formula & symmetry & case & method & remark & result \\
\hline
tetragonal YSc$_{2}$Pt$_{9}$ & P4/mmm & - & PBEsol & - & electronic DOS in a window of about ±0.4 eV centered on the Fermi energy 0.625 states/eV per atom \\
Sc2Rh5P2 & P4/mmm & neutral P-on-Rh antisite (14-fold site), 36-atom cell & r2SCAN & - & average outward displacement of the defect's nearest neighbors 0.009 Å; largest host-atom relaxation distance 0.064 Å \\
TlZnCl3 & C2/m & (001) surface, 19.4 Å film & HSE12 & doubtful: the cell may not be fully relaxed & calculated minimum direct band gap 5.596 eV \\
A15 Nb$_{3}$Ir & - & Ta substituting for Ir, 1 of 8 replaced & PBEsol & - & electronic DOS in a window of about ±0.4 eV centered on the Fermi energy 0.768 states/eV per atom \\
monoclinic Mg$_{3}$CdSn$_{2}$O$_{8}$ & C2/m & Sb substituting for Sn, 1 of 4 replaced & LDA & doubtful: it includes the strain energy of another functional's geometry & substitutional energy 1.77 eV \\
La3Mn2N5 & Immm & (010) surface, 5.6 Å film & PBEsol & not the ground state & specific surface energy 1.42 J/m^2 \\
hexagonal ScPt$_{2}$Zn$_{3}$ & P6/mmm & neutral Sc vacancy defect, simulation box of 36 atoms & HSE06 & - & electronic DOS in a window of about ±0.4 eV centered on the Fermi energy 0.380 states/eV per atom \\
In2Al3P5 & C2 & (100) surface, 17.8 Å film & PBEsol & - & conduction band minimum below the vacuum level 3.58 eV \\
tetragonal rubidium tellurate & I4/mmm & neutral Ar interstitial defect, simulation box of 35 atoms & r2SCAN & - & calculated widest DOS gap near the Fermi level E$_{F}$ 1.897 eV; calculated occupied-unoccupied gap 1.897 eV \\
LaRuGe & P4/nmm & (100) surface, 12.9 Å film & LDA & doubtful: it includes the strain energy of another functional's geometry & specific surface energy 1.37 J/m^2 \\
orthorhombic K$_{2}$CuNbSe$_{4}$(010) surface & Fddd & slab thickness = 10.0 Å & HSE06 & - & conduction band minimum below the vacuum level 3.40 eV \\
Ge5Si3C6 & Cm & Al substituting for Ge (site 5 of 5), 1 in 20 & HISS & - & electronic DOS in a window of about ±0.4 eV centered on the Fermi energy 0.018 states/eV per atom \\